Computed values

[scalar-relativistic r2SCAN] an isolated pair of neutral C and Fe atoms, lowest electronic state found, relative to the separate atoms (remark: not checked against measurements): interaction energy (0.1 Å apart) = 11116.3 eV, interaction energy (0.125 Å apart) = 7751.5 eV, interaction energy (0.15 Å apart) = 5651.8 eV, interaction energy (0.2 Å apart) = 3239.6 eV, interaction energy (0.25 Å apart) = 1993.1 eV, interaction energy (0.3 Å apart) = 1303.1 eV
[scalar-relativistic LDA] an isolated pair of neutral V and Sb atoms, lowest electronic state found, relative to the separate atoms (remark: not checked against measurements): interaction energy (2 Å apart) = -1.478 eV, interaction energy (2.2 Å apart) = -2.890 eV, interaction energy (2.4 Å apart) = -3.167 eV